DFT results

InAlAs2 (R3m) by r2SCAN + SOC → undoped conductivity σ along lattice vector a divided by scattering time τ at 600 K 0.00014 ×10¹⁸ per Ω m s, undoped conductivity σ along lattice vector a divided by scattering time τ at 900 K 0.0076 ×10¹⁸ per Ω m s, intrinsic c-axis conductivity normalised by the relaxation time τ at 600 K 0.00010 ×10¹⁸ per Ω m s, intrinsic c-axis conductivity normalised by the relaxation time τ at 900 K 0.0055 ×10¹⁸ per Ω m s